With r²SCAN, we obtain for IrSiO4 in P21 a formation energy from the elements of -1.91 eV atom⁻¹.
With r²SCAN, we obtain for Be6BO6N in R3m a formation energy from the elements of -2.69 eV atom⁻¹.
With r2SCAN+rVV10, we obtain for MnTaNb2S6 in P6322 a magnetization M of 0.43 μ_B/atom.
Calculations on CuAlSn2 in I4/mmm with r²SCAN yield a volume of 21.0 Å^3/atom.
With r²SCAN, we obtain for CdTi2Se4 in C2/m (remark: the magnetic order is undecided) a maximum local moment m_max of 0.81 Bohr magnetons, a magnetic polarization J of 0.15 T, a modulus of the electron spin polarization P(EF) of 99 % and a FM stabilisation energy against the most favourable competing order of 2 meV per magnetic atom.
With r2SCAN+U, we obtain for CuCd2O3 in P21/c a bulk modulus K of 144 GPa.
Calculations on HfFe3Ag2As4 in P4/nmm with r2SCAN+rVV10 (remark: the magnetic order is undecided) yield a magnetization M of 0.00 μ_B/atom.
Calculations on SrGePN3 in P3121 with r²SCAN yield a volume of 16.7 Å^3/atom.
With r2SCANh, we obtain for Li6Ag4Mg5Si5S20 in Pc a magnetization M of 0.00 μ_B/atom.
With r2SCAN+rVV10, we obtain for Ga3CrTe6 in C2/m a volume of 30.0 Å^3/atom.
Calculations on NiFeHTeO6 in P21 with r2SCAN+U yield a modulus of rigidity of 79 GPa and a Young's modulus (Y) of 203 GPa.
Calculations on CaMo3P in P-6m2 with r²SCAN yield a mass density of 6.41 g/cm^3, an energy above the lowest-energy combination of other phases of 710 meV atom⁻¹, an energy of cohesion of 4.30 eV atom⁻¹ and an electronic density of states at the Fermi level N(EF) of 0.74 per eV per atom.
With GGA-PBEsol, we obtain for PaIr3B2 in P6/mmm a mass density of 17.28 g/cm^3 and an electronic density of states at the Fermi level N(EF) of 0.54 per eV per atom.
With r2SCAN+U, we obtain for Ni3Pa2O8 in C2/m a volume of 12.2 Å^3/atom.
Calculations on cubic SrTcO3 (double counting: following, bands: pbesol, kelvin: 600) with PBEsol+DMFT at 600 K yield a smaller of the magnetic-ion shares of the valence and conduction band edge states in DMFT, taken as 0 when no gap exists or a wide band sets it of 70 %.
Calculations on Ga3Al10O17 in Cm with r²SCAN yield a volume of 10.5 Å^3/atom.